{"formula": "amorphous indium-gallium oxide (1:5 In:Ga)", "case": "Ga atom (bonded to 4 O; 3.97 Å from the defect) at an O vacancy (charge +2; the missing O was bonded to 3 Ga; nearest metals Ga at 1.4 Å, Ga at 2.2 Å, Ga at 2.4 Å, Ga at 3.4 Å and Ga at 3.5 Å)", "xc": "LAK on r2SCAN geometries", "remark": "such values missed their lab check; a learned potential made the glass; the structure isn't a minimum in HSE06; includes a lasting rearrangement of the glass; the sign means little, as η is near 1", "⁷¹Ga NMR quadrupolar coupling parameter C_Q [MHz]": -15.8}
{"formula": "amorphous Ga-Zn oxide (Ga:Zn = 2:1)", "case": "Ga atom (bonded to 5 O; 3.51 Å from the defect) at an O vacancy (charge +2; the missing O was bonded to 3 Ga and 1 Zn; nearest metals Ga at 2.4 Å, Ga at 2.4 Å, Ga at 2.5 Å, Zn at 2.7 Å and Zn at 3.0 Å)", "xc": "r2SCAN", "remark": "such values missed their lab check; a learned potential made the glass; includes a lasting rearrangement of the glass", "⁷¹Ga NMR quadrupolar coupling parameter C_Q [MHz]": 14.0, "quadrupolar asymmetry": 0.55}
{"formula": "amorphous In-Ga-Zn oxide (In:Ga:Zn = 1:4:1)", "case": "Ga atom (bonded to 4 O at 1.80 to 1.85 Å), defect-free, quenched sample 3", "xc": "r2SCAN", "remark": "such values missed their lab check; a learned potential made the glass", "⁷¹Ga NMR quadrupolar coupling parameter C_Q [MHz]": -9.8, "quadrupolar asymmetry": 0.88}
{"formula": "amorphous indium-gallium oxide (1:2 In:Ga)", "case": "Ga atom (bonded to 4 O; 2.84 Å from the defect) at interstitial H (charge +1; as a hydroxyl; nearest metals Ga at 2.4 Å, In at 2.8 Å, Ga at 2.8 Å, In at 3.0 Å and Ga at 3.1 Å)", "xc": "HSE06 on r2SCAN geometries", "remark": "such values missed their lab check; a learned potential made the glass", "⁷¹Ga NMR quadrupolar coupling parameter C_Q [MHz]": 19.7}
{"formula": "amorphous gallium-zinc oxide (5:1 Ga:Zn)", "case": "Ga atom (bonded to 4 O; 3.91 Å from the defect) at an O vacancy (charge +2; the missing O was bonded to 3 Ga; nearest metals Ga at 1.9 Å, Ga at 2.8 Å, Ga at 2.9 Å, Ga at 3.1 Å and Ga at 3.6 Å)", "xc": "HSE06 on r2SCAN geometries", "remark": "such values missed their lab check; a learned potential made the glass; includes a lasting rearrangement of the glass", "⁷¹Ga NMR quadrupolar coupling parameter C_Q [MHz]": 19.1}
{"formula": "amorphous Ga-Zn oxide (Ga:Zn = 1:1)", "case": "Ga atom (bonded to 4 O at 1.83 to 1.89 Å) (the 3rd highest in coupling of 3 such), defect-free, quenched sample 7", "xc": "r2SCAN", "remark": "such values missed their lab check; a learned potential made the glass", "⁷¹Ga NMR quadrupolar coupling parameter C_Q [MHz]": 14.5, "quadrupolar asymmetry": 0.09}
{"formula": "amorphous gallium-zinc oxide (1:2 Ga:Zn)", "case": "Ga atom (bonded to 4 O at 1.78 to 1.89 Å), undefected host, quenched structure no. 5", "xc": "r2SCAN", "remark": "such values missed their lab check; a learned potential made the glass", "⁷¹Ga NMR quadrupolar coupling parameter C_Q [MHz]": 25.8, "quadrupolar asymmetry": 0.84}
{"formula": "amorphous 2:3:1 indium-gallium-zinc oxide", "case": "Ga atom (bonded to 4 O; 3.98 Å from the defect) at interstitial H (charge -1; as H on metal; nearest metals In at 1.7 Å, Zn at 2.7 Å, Zn at 2.9 Å, Ga at 3.3 Å and Ga at 3.8 Å)", "xc": "r2SCAN", "remark": "such values missed their lab check; a learned potential made the glass; usually not the lowest form at this charge; includes a lasting rearrangement of the glass", "⁷¹Ga NMR quadrupolar coupling parameter C_Q [MHz]": -9.0, "quadrupolar asymmetry": 0.47}
{"formula": "underdense amorphous InGaZnO4 of density 5.24 g/cm³", "case": "Ga atom (bonded to 4 O; 3.36 Å from the defect) at an O vacancy with one H 2.5 Å away (charge -1; as H on metal; the missing O was bonded to 1 In and 2 Zn; the metals nearest to the vacant site are Zn at 1.2 Å, In at 1.9 Å, Zn at 2.8 Å, Ga at 3.1 Å and Ga at 3.4 Å)", "xc": "LAK on r2SCAN geometries", "remark": "such values missed their lab check; a learned potential made the glass; metals trap two of the electrons, and in HSE06 such forms are almost never as stable as charge +1", "⁷¹Ga NMR quadrupolar coupling parameter C_Q [MHz]": 7.5}
{"formula": "amorphous indium-gallium oxide (1:1 In:Ga)", "case": "Ga atom (bonded to 4 O; 3.83 Å from the defect) at an O vacancy holding one H (charge -1; as H on metal; the missing O was bonded to 4 In; nearest metals In at 2.0 Å, In at 2.1 Å, In at 2.3 Å, In at 2.4 Å and In at 3.8 Å)", "xc": "r2SCAN", "remark": "such values missed their lab check; a learned potential made the glass; it may ionize in a larger cell; metals trap two of the electrons, and in HSE06 such forms are almost never as stable as charge +1", "⁷¹Ga NMR quadrupolar coupling parameter C_Q [MHz]": -23.1, "quadrupolar asymmetry": 0.45}
{"formula": "amorphous In-Ga-Zn oxide (In:Ga:Zn = 1:1:2)", "case": "Ga atom (bonded to 3 O; to 4 O without the defect; 2.41 Å from the defect) at an O vacancy holding one H (charge +1; as H on metal; the missing O was bonded to 2 Ga and 1 Zn; nearest metals Ga at 1.7 Å, Zn at 2.1 Å, Ga at 2.4 Å, Zn at 3.5 Å and Zn at 3.6 Å)", "xc": "HSE06 on r2SCAN geometries", "remark": "such values missed their lab check; a learned potential made the glass", "⁷¹Ga NMR quadrupolar coupling parameter C_Q [MHz]": 62.2}
{"formula": "amorphous 2:1:1 indium-gallium-zinc oxide", "case": "Ga atom (bonded to 5 O; 2.58 Å from the defect) at two interstitial H from a split H2 (charge 0; as one H on metal and a hydroxyl; the metals nearest to either H are In at 1.7 Å, Zn at 2.5 Å, Ga at 2.6 Å, In at 2.6 Å and Ga at 3.0 Å)", "xc": "HSE06 on r2SCAN geometries", "remark": "such values missed their lab check; a learned potential made the glass; the structure isn't a minimum in HSE06; the sign means little, as η is near 1", "⁷¹Ga NMR quadrupolar coupling parameter C_Q [MHz]": 21.9}
{"formula": "amorphous In-Ga-Zn oxide (In:Ga:Zn = 1:3:2)", "case": "Ga atom (bonded to 5 O; 3.84 Å from the defect) at interstitial H (charge +1; as a hydroxyl; nearest metals Zn at 2.3 Å, Ga at 2.3 Å, Zn at 2.8 Å, Ga at 2.9 Å and Ga at 3.0 Å)", "xc": "LAK on r2SCAN geometries", "remark": "such values missed their lab check; a learned potential made the glass; includes a lasting rearrangement of the glass", "⁷¹Ga NMR quadrupolar coupling parameter C_Q [MHz]": 13.9}
{"formula": "amorphous 1:2:1 indium-gallium-zinc oxide", "case": "Ga atom (bonded to 5 O; to 4 O without the defect; 3.02 Å from the defect) at an O vacancy with one H 3.9 Å away (charge -1; as H on metal; the missing O was bonded to 1 In and 2 Ga; the metals nearest to the vacant site are In at 1.4 Å, Ga at 1.7 Å, Zn at 2.2 Å, Ga at 2.8 Å and Zn at 3.6 Å)", "xc": "LAK on r2SCAN geometries", "remark": "such values missed their lab check; a learned potential made the glass; metals trap two of the electrons, and in HSE06 such forms are almost never as stable as charge +1", "⁷¹Ga NMR quadrupolar coupling parameter C_Q [MHz]": -12.6}
{"formula": "a-Ga2O3", "case": "Ga atom (bonded to 5 O at 1.84 to 2.15 Å), undefected host, quenched structure no. 6", "xc": "HSE06 on r2SCAN geometries", "remark": "such values missed their lab check; a learned potential made the glass", "⁷¹Ga NMR quadrupolar coupling parameter C_Q [MHz]": -21.7}